Computed values

formula, symmetry, case, method, remark, surface energy [J/m^2]
cesium hexafluorobromate (CsBrF6), R-3, (10-10)-oriented surface, r2SCAN+rVV10, -, 0.19
W3TiP4, Pm, (101)-oriented surface, PBEsol, -, 1.86
C15 Cr2Ti, -, "(110)-oriented surface, ISPIN = 1", r2SCAN, -, 3.29
Mo5B3, I4/mcm, (102)-oriented surface, r2SCAN, -, 3.09
ZnCu2GeTe2S2, C2, (100)-oriented surface, r2SCAN, -, 0.37
In2ZnSeS3, P1, (010)-oriented surface, r2SCAN, may be polar, 0.51
MnSc2H6, Fm-3m, (110)-oriented surface, r2SCAN, -, 1.04
MgMo2O4, Fd-3m, (211) surface, r2SCAN+U, may be polar, 1.87
Bi2Sc2BaO, P4/mmm, (103)-oriented surface, r2SCAN+rVV10, -, 0.81
Mn3Co4Ge6, Cmm2, (111) surface, r2SCAN, -, 1.32
Sc2SiTe, I41/amd, (101) surface, r2SCAN, -, 0.69
PbSc2Te4, I41/amd, (110) surface, r2SCAN+rVV10, -, 0.41
zinc titanium nitride (ZnTiN2), Pna2_1, (320)-oriented surface, r2SCAN, may be polar, 1.87
Sr2PtAs2, Immm, (121) surface, r2SCAN, -, 0.68
YF3, Pm-3m, (111) surface, r2SCAN, perhaps lowered by a distortion, 0.76
Al3Os, P4_2/mnm, (001)-oriented surface, r2SCAN, may be polar, 2.10
Zr3SiO8, I-42m, (103)-oriented surface, r2SCAN+rVV10, -, 1.77
α-pentatantalum trisilicide, I4/mcm, (001)-oriented surface, r2SCAN, -, 2.36
Ba2TiSnO6, Fm-3m, (210) surface, r2SCAN, may be polar, 1.48
Bi3YSe6, R-3, (10-11)-oriented surface, r2SCAN+rVV10, -, 0.41
Au4MgSc3, R-3m, (01-18)-oriented surface, r2SCAN+rVV10, -, 1.38
wolframite-type scandium niobate, P2/c, (111)-oriented surface, r2SCAN, -, 1.27
Ca2GeS4, Pnma, (010)-oriented surface, r2SCAN+rVV10, -, 0.76
D022 niobium trialuminide, I4/mmm, (101)-oriented surface, r2SCAN, -, 2.10